First-principles data

When trigonal cadmium oxide (P3m1, trigonal) is calculated with DFT (PBEsol), the reflectance at 589 nm is 15.26 %, the index of refraction n for 589 nm light is 2.043, the Im(ñ) at 589 nm is 0.620, the index of refraction n for 193 nm light is 1.771 and the Im(ñ) at 193 nm is 0.629. In the lab, CdO (monteponite (halite type), Fm-3m) shows a refractive index of 2.49 (at 589 nm).

We ran LAK on tetragonal MgNi5Sn (P4/mmm, tetragonal) (remark: doubtful: it includes the strain energy of another functional's geometry) and found that its heat of formation is 0.13 eV per atom.

We ran r²SCANh on trigonal AcLi2NaP2 (P-3m1, trigonal) and found that its average volume per atom is 20.2 A^3/atom.

When triclinic C4Cl4S3 (P-1, triclinic) is calculated with DFT-LDA, the calculated bandgap energy is 1.35 eV.